Simulation summary

r2SCAN gives Ni interstitial in a-LaAlO3 (Fermi level at mid-gap) (remark: not checked against measurements; a learned potential made the glass) a stable charge state q of 2 e.
HSE06 on r²SCAN+rVV10 geometries predicts that the polar orthorhombic Pca21 phase of HfO2 codoped with nitrogen on 1.56% and fluorine on 1.56% of the anion sites (stress-free, Hf32O62NF cell, uniform polarization reversal with oxygen crossing the cation planes, through Pbcm) (remark: not checked against measurements) has a ferroelectric switching barrier of 191.9 meV per formula unit.